{"formula": "CH₃OH(a) → CH₃(a) + OH(a) on Ir(111) precovered with 3.9 × 10¹⁴ CO/cm²", "case": "cell cross-section 1.03 nm^2", "xc": "r²SCAN+rVV10//rev-vdW-DF2", "remark": "the same calculation in rev-vdW-DF2 missed its lab check on clean surfaces' barriers", "activation energy (Ea) relative to the adsorbed reactant state [eV]": 2.10, "activation energy of the reverse reaction from the separately adsorbed products [eV]": 2.09, "Ea,app (from the gas-phase reactant) [eV]": 1.29, "transition-state energy relative to that on the clean surface, both referenced to the gas phase [eV]": -0.12}
{"formula": "H elimination from AlH₃(N(CH₃)₃)* on Ru(0001) precovered by 11.8 F/nm², yielding AlH₂(N(CH₃)₃)* + H*", "case": "cell cross-section 1.02 nm^2", "xc": "r²SCAN+rVV10//rev-vdW-DF2", "remark": "the same calculation in rev-vdW-DF2 missed its lab check on clean surfaces' barriers; an adsorbed state may be short-lived; it may split as it lands; the saddle has no imaginary mode on a rigid slab; the saddle is mainly another motion than the bond's breaking", "activation energy (Ea) relative to the adsorbed reactant state [eV]": 0.01}